Computed values

| formula | symmetry | case | method | net magnetization [μB/atom] |
|---|---|---|---|---|
| CFeO3 | R-3c | at a pressure of 5 GPa | PBEsol | 0.80 |
| Ba2HgMnS4 | P4/mmm | FM | r2SCAN+rVV10 | 0.54 |
| K4CrPtF12 | R-3m | +1% biaxial strain in the (0001) plane | r2SCAN | 0.11 |
| AsPRb2V | Immm | at a pressure of 4.5 GPa | LDA | 0.40 |
| CoMn | Pm-3m | - | WC | 1.99 |
| TaMn6Al3As3 | P-6m2 | - | LDA | 0.80 |
| FeHf3Ni6 | P-1 | - | PBE | 0.06 |
| CrN2Ta | P-6 | - | LAK | 0.40 |
| GdLaO3 | P3m1 | under biaxial strain of +1% in the (0001) plane | PBE | 1.40 |
| Cd3Cr2O7 | Cmcm | - | r2SCAN | 0.00 |
| Pb2FeTaO6 | Fm-3m | at 4 GPa | r2SCAN | 0.50 |
| Fe13Sn3 | Pm-3m | at a pressure of 2.5 GPa | PBEsol | 1.75 |